Calculated properties

PBEsol gives 3R-CuAlO$_{2}$ (-1% (0001) biaxial strain) an energy relative to the unstrained structure of 2.429 meV per atom and an average of the two in-plane principal stresses (tension taken as positive) of -3.639 GPa.

PBEsol+D3 predicts that 1T-SnS$_{2}$ (-2.25% uniaxial deformation along [1-100]) has an energy relative to the unstrained structure of 4.073 meV per atom and a tension-positive uniaxial stress of -2.703 GPa.